CoPdNi3(11-20) surface in R3m, #160, 3.8 Å film by MACE-MPA-0 (machine-learned potential) => surface energy 2.0 J/m²